Formula  Space group  Case  Method  Remark  Result
ZrPd2In  Fm-3m  -  LDA  -  volume 16.9 Å³ per atom
GaZn₂Ti₃  P4/mmm, No. 123  +1.5% isotropic strain within the (001) plane  PET-OMat-S (machine-learned potential)  without LO-TO splitting  highest zone-center phonon frequency 248 cm⁻¹
SnRe₃  Pm3̄n, No. 223  -  PET-OMAD-S (machine-learned potential)  -  lowest optical phonon at the zone centre (negative if imaginary) 29.12 cm⁻¹
Sn₇C  Pmm2, No. 25  -  r²SCAN  -  volume 29.6 Å³ per atom
Ba2Mn2FeCoP4  C222  at 9 GPa  r2SCAN+SOC  -  density of states within about 0.2 eV of the Fermi level 0.618 states/eV per atom
SnSi3  Pmmn  -4.5% uniaxial strain along [010], other dimensions held  PBEsol  -  energy relative to the unstrained cell 23.14 meV/atom; uniaxial stress, positive in tension -7.143 GPa
In2Al5As4Bi3  R3m  -  MACE-MPA-0 (machine-learned potential)  -  volume 28.7 Å³ per atom
ZnCuPtSr  R3m, No. 160  +0.8% uniaxial deformation along [11̄00]  r²SCAN  -  computed band gap 0.00 eV